Cu(111) surface bearing a layer of atomic N, nitrogen coverage 5.9 nm⁻²; r2SCAN+rVV10 on rescaled rev-vdW-DF2 geometries (remark: the same calculation in rev-vdW-DF2 missed its lab check on pure metals; metastable, as a structure with two adatoms bonded lies lower); mean adsorption energy per N atom, N taken from gaseous NH3 minus 3/2 H2, negative if exothermic 2.15 eV
antiferrodistortive O3SrTi, Os_Ti, charge +2, spin 1, about C1 symmetry, nucleus: Os with 6 O at 1.87 to 1.96 Å, part of the defect and with the most spin; DFT-HSE06 (remark: transition-metal guests' couplings missed their lab check; much of the isotropic part may be the PAW potential's error; the PAW potential made test molecules' isotropic parts too large; some of the distortion may be the host's own; the orbital term is left out, and may be large; the isotropic part lacks core polarization; in a test radical the isotropic part was over 25% off the all-electron value); isotropic part of the ¹⁸⁹Os hyperfine tensor -323 MHz